Task: estimate the HSE06 on r2SCAN geometries result for an O atom (bonded to 2 In and 1 Ga at 1.87 to 2.11 Å) in amorphous InGaZnO4 with a low mass density of 5.53 g cm⁻³ (defect-free, quenched sample 4) (remark: such values missed their lab check; a learned potential made the glass).
Answer: ¹⁷O quadrupole coupling constant (C_Q) 2.56 MHz